Calculated properties

* β-Si3N4, vanadium replacing Si, charge +1, no free-carrier scattering, 1e20 defects/cm³: r2SCAN + T-matrix and Boltzmann transport (remark: this method missed its lab check on dopants that give free carriers; the defect's scattering is probably a little low; this method makes the pure crystal's conductivity far too high) average phonon-defect scattering rate at 2 THz 0.43 ns⁻¹, average phonon-defect scattering rate at 3 THz 4.8 ns⁻¹, average phonon-defect scattering rate at 4 THz 9.9 ns⁻¹, average phonon-defect scattering rate at 6 THz 92 ns⁻¹, average phonon-defect scattering rate at 8 THz 94 ns⁻¹, average phonon-defect scattering rate at 12 THz 76 ns⁻¹
* diamond cubic Si (space group Fd-3m), Se on Si's site, neutral, 1e20 defects/cm³: HSE06 (partly with r2SCAN force constants) + T-matrix and Boltzmann transport (remark: the same calculation in r2SCAN missed its lab check; rough, as its electronic state depends on the k-points; the force constants are rough) average phonon-defect scattering rate at 1 THz 0.46 ns⁻¹, average phonon-defect scattering rate at 1.5 THz 2.8 ns⁻¹, average phonon-defect scattering rate at 2 THz 13 ns⁻¹, average phonon-defect scattering rate at 3 THz 320 ns⁻¹, average phonon-defect scattering rate at 4 THz 170 ns⁻¹, average phonon-defect scattering rate at 6 THz 160 ns⁻¹
* zinc-blende SiC, Y_Si center, charge +1, 2 unpaired electrons, no free-carrier scattering, 1e20 defects/cm³: r2SCAN + T-matrix and Boltzmann transport (remark: this method missed its lab check on dopants that give free carriers; the defect's scattering is probably a little low; leaves out scattering by the defect's spin or reorientation) average phonon-defect scattering rate at 2 THz 3.6 ns⁻¹, average phonon-defect scattering rate at 3 THz 270 ns⁻¹, average phonon-defect scattering rate at 4 THz 520 ns⁻¹, average phonon-defect scattering rate at 6 THz 74 ns⁻¹, average phonon-defect scattering rate at 8 THz 110 ns⁻¹, average phonon-defect scattering rate at 12 THz 100 ns⁻¹
* wurtzite AlN (space group P63mc, hexagonal), Co_i center, charge +1, 2 unpaired electrons, no free-carrier scattering, 1e20 defects/cm³: PBEsol (partly with r2SCAN force constants) + T-matrix and Boltzmann transport (remark: the same calculation in r2SCAN missed its lab check on dopants that give free carriers; the defect's scattering is probably a little low; leaves out scattering by the defect's spin or reorientation) average phonon-defect scattering rate at 2 THz 0.98 ns⁻¹, average phonon-defect scattering rate at 3 THz 9.1 ns⁻¹, average phonon-defect scattering rate at 4 THz 140 ns⁻¹, average phonon-defect scattering rate at 6 THz 140 ns⁻¹, average phonon-defect scattering rate at 8 THz 110 ns⁻¹, average phonon-defect scattering rate at 12 THz 100 ns⁻¹